Computed values

gallium(III) arsenide, As–vacancy complex (As<sub>Ga</sub>–V<sub>Ga</sub>), charge 0, spin 1/2, about C1 symmetry, nucleus: As with 4 Ga at 2.46 to 2.48 Å, 4.06 Å from the atom with the most spin by hybrid DFT (HSE06) (remark: probably depends on the cell's size; the isotropic part lacks core polarization; in a test radical the isotropic part was over 25% off the all-electron value) => A<sub>iso</sub>(⁷⁵As) 16.4 MHz, axial component T of the As-75 hyperfine tensor (A∥ = a<sub>iso</sub> + 2T) 17.8 MHz